{"formula": "orthorhombic Au1 Ba1 La1 Te3", "sg": "Pnma", "xc": "r²SCAN+rVV10", "avg. Bader vol. (Ba) [Å3]": 27.5, "avg. Bader vol. (La) [Å3]": 23.1, "avg. Bader vol. (Au) [Å3]": 27.4, "avg. Bader vol. (Te) [Å3]": 39.6}